When triclinic CoCa2Te3O9 (space group P-1) is calculated with PBE+U, the highest spin moment of any atom is 2.720 μ_B.
When rhombohedral AlGaO3 (space group R32) (biaxially strained by -3.6% in the (11-20) plane, cell otherwise fixed) is calculated with DFT-PBEsol (remark: doubtful), the directionally averaged hole effective mass (harmonic mean) is 1.520 m₀.
When rhombohedral CrAgSeTe (space group R3m) is calculated with DFT-PBE, the DOS near EF (about ±0.2 eV) is 0.437 states/eV per atom, the Fermi-surface average of vF is 3.664 10⁵ m/s, the spin polarization around the Fermi energy is 97.59 % and the highest spin moment of any atom is 2.869 μ_B.
We ran DFT (LDA) on LuInN2 (space group P3m1) (on the lattice of ScInN2) and found that its static εr is 10.7.
When CuGaTe2 (space group R-3m) is calculated with DFT-PBE, the ΔHf is -0.10 eV/atom. Experimentally, CuGaTe2 (I-42d) has a formation enthalpy of -168.2 kJ/mol.
When AlNb4C3 MAX phase (sheared by +2.4% between the [1-100] and [11-20] axes) is calculated with DFT-PBE, the mean NN distance is 2.274 Å, the shortest C–neighbor distance in the first coordination shell is 2.153 Å and the largest C–ligand distance in the first coordination shell is 2.265 Å.
We ran GFN1-xTB (tight binding) on Ge2Si3 (space group C2/m) (-1% biaxial strain in the (001) plane) (remark: doubtful: the gap is so narrow that the bands may be inverted) and found that its directionally averaged hole effective mass (harmonic mean) is 0.204 m₀.
When monoclinic Sn2Cu3Ni2Co (space group Pm) is calculated with DFT (LDA), the DOS near EF (about ±0.2 eV) is 0.589 states/eV per atom.